Computed values

- MgZn6O7 [Imm2], neutral Zn vacancy (site 1 of 3), 28-atom cell, from the pure elements: PBEsol E$_{form}$ 5.73 eV
- MnCoGe(10-10) [#194], 10.4 Å thick layer: r2SCAN (remark: doubtful) surface formation energy 1.78 J/m^2